Computed values

formula	case	theory	remark	segregation energy from a substitutional site in bulk Ti (negative if bound) (most stable site) [eV]
Cd at the (10-12)[1-210] symmetric tilt grain boundary in hcp Ti	one solute atom per 0.81 nm²	GGA-PBEsol	the same calculation in r2SCAN missed its lab check	-0.13